{"compound": "MnCaSe2", "space_group": "P3m1", "method": "DFT-r2SCAN", "atomic volume [Å^3/atom]": 26}